Simulation summary

VLuO4 [Cmcm, #63] was studied in HSE06 (remark: doubtful: it includes the strain energy of another functional's geometry), where its formation energy from the elements equals -3.05 eV/atom. MgPb3S3Se [R3m] was studied in PBEsol, where its formation energy from the elements equals -0.74 eV/atom. Within r²SCAN+D3(BJ), Ga5AlTe6 [Cm, #8] is found to have a formation energy from the elements of -0.43 eV/atom. Within PBEsol, Al2Ni [Immm, #71] is found to have a formation energy from the elements of -0.41 eV/atom. Within r2SCAN, Cs2Ge2TeSeS4 [P1, #1] is found to have a formation energy from the elements of -0.74 eV/atom. Cd5S4Te [I-4m2] was studied in PBEsol, where its formation energy from the elements equals -0.57 eV/atom. NaO3At [R3c, #161] was studied in r2SCAN, where its formation energy from the elements equals -1.01 eV/atom. Within PBEsol, Hg4Be3Se2Te5 [R3m] is found to have a formation energy from the elements of -0.18 eV/atom.